First-principles data

r2SCAN+U run on quadruple perovskite NdCu3Fe4O12 finished: energy separation to the next valence band of the same spin = 0.00 eV
r2SCAN+U run on CoPd3O6 (Cmmm) finished: energy separation to the next valence band of the same spin = 0.43 eV
r2SCAN+rVV10 run on Mg3MnTe4 (P-4m2) finished: energy separation to the next valence band of the same spin = 0.00 eV
r2SCAN+U run on RbCeSn2Cl8 (C2/m) finished: energy separation to the next valence band of the same spin = 0.78 eV, ΔE to VB top of opposite spin = 0.76 eV
r2SCAN+U run on SmCrTeO6 (P-31c) finished: energy separation to the next valence band of the same spin = 0.00 eV
DFT-r2SCAN run on Gd2Mn3Sb4S12 (P-1) finished: energy separation to the next valence band of the same spin = 0.12 eV
r2SCAN+U run on alluaudite-type NaCo3(HPO4)2(PO4) finished: energy separation to the next valence band of the same spin = 0.01 eV
r2SCAN+U run on MnPO4 (P-1) finished: energy separation to the next valence band of the same spin = 0.47 eV